Q: What does DFT-r2SCAN give for cerium osmium silicide (CeOsSi₃) [#107]?
A: The cerium 5d density of states at the Fermi energy per eV per cerium atom is 0.19, the cerium 4f density of states at the Fermi energy per eV per cerium atom is 1.84, the osmium 5d density of states at the Fermi energy per eV per osmium atom is 0.32 and the silicon 3p density of states at the Fermi energy per eV per silicon atom is 0.16.

Q: What does DFT-r2SCAN give for CaLa₂Pd₄Ga₃ intermetallic [#115]?
A: The σ_abs/V for a small spherical nanoparticle in water at λ = 400–700 nm is 23 μm²/μm³ and the σ_abs/V for a small spherical nanoparticle in water at λ = 700–1350 nm is 6.7 μm²/μm³.